[r²SCAN+SOC] MoCrRh2 (I4/mmm): orbital moments (spins along c, Cr) = -0.002 μB, orbital moments (spins along a, Mo) = -0.010 μB, orbital moments (spins along a, Cr) = 0.002 μB